MnRuCoGa [F-43m] / PET-OMat-S (machine-learned potential) / formation energy from the elements -0.21 eV atom⁻¹
SnO [Pca2_1], two-dimensional (2D) nanosheet, 1L / vdW-DF / electron band mass 0.72 m_0
α′-Ag3In(3 1 1) surface, 6.2 Å thick layer / DFT (r2SCAN) (remark: doubtful) / density of electronic states g(E) within roughly 0.2 eV on either side of the Fermi level 0.374 states/eV per atom
Ta2WMoS8 [Imm2], As substituting for S (site 4 of 4), 1 in 16 / r2SCAN+D3(BJ) / energy of substitution 2.06 eV